DFT results

the first transition state in the aqueous cleavage of the Si-Ge bond of Si(GeH3)(OH)2-GeH3 (a cluster model of SiGe) by water, 2 further explicit waters, in pure water, associative path; at this point: Si-O forms / ωB97M-V/SMD//B3LYP-D4 / WBI(Si–Ge_leaving) 0.83 / charge of the central Si in Knizia's intrinsic atomic orbital scheme 1.20 e / IAO charge on the leaving Ge 0.06 e / Wiberg index for the partially formed Si-O bond 0.20
first intermediate of Si-Ge bond rupture by H2O aided by NH3 in Si(GeH3)3-GeH3 (cluster representation of SiGe) in water, 3 further explicit waters, etchant at 1 mol/L, associative path; at this point: adduct / ωB97M-V/SMD//B3LYP-D4 / WBI(Si–Ge_leaving) 0.95 / charge of the central Si in Knizia's intrinsic atomic orbital scheme 0.40 e / IAO charge on the leaving Ge 0.20 e / new-bond Si–O Wiberg index 0.41